## ordered Hf1.5Zr1.5Al3C5 (space group P-3m1, No. 164), -3% uniaxial deformation along [0001]
PBEsol results
cell volume per atom: 11.7 A^3/atom

## SrAl2ZrO6 (strontium aluminum zirconium oxide) (space group R32, No. 155), under 16 GPa pressure
rigid-ion Morse (force field) results
cell volume per atom: 9.7 A^3/atom

## intermetallic LiZn2Pt (space group Fm-3m, No. 225)
SCAN results
cell volume per atom: 13.4 A^3/atom

## intermetallic NbW2Mo (space group Pm, No. 6)
PBE results
cell volume per atom: 16.5 A^3/atom